## orthorhombic BaAu₂SnSe₄ (I222)
PET-OMat-S (machine-learned potential) results
volume: 30.6 Å³/atom

## hcp Ba (P6₃/mmc), (0001) surface plane, 7.1 Å thick film
hybrid DFT (HSE06) results
calculated band gap: 0.00 eV
measured: bulk Ba (phase not stated): band gap 0 eV (metallic, no gap)

## trigonal W₂AgCuAl₈ (P312)
r2SCAN-L results
density of states within about 0.4 eV of the Fermi level: 0.502 states/eV per atom

## tetragonal V₅Mo₄Rh (P4/mmm), (101) surface plane, 8.9 Å thick film
r2SCAN+SOC results
surface energy: 3.13 J/m2

## orthorhombic Mg₃Ga₁₃ (Amm2), zinc substituting for gallium (Zn_Ga) (site 3 of 7), on 1 of 26 sublattice sites
DFT (r2SCAN) results
density of states within about 0.4 eV of the Fermi level: 0.339 states/eV per atom

## tetragonal CoPdNi₂ (I-4m2), (100) surface plane, 5.4 Å thick film
hybrid DFT (HSE06) results
remark: doubtful: the cells may be in different spin or electronic states, so their differences needn't come from the stated change
net magnetic moment: 1.07 μB/atom

## tetragonal Ti₃Ni₅ (P4/mmm), (110) surface plane, 6.5 Å thick film
WC results
work function: 3.90 eV

## monoclinic FeNb₂O₆ (C2/m), (001) surface plane, 17.9 Å thick film
DFT (r2SCAN) results
surface energy: 1.06 J/m2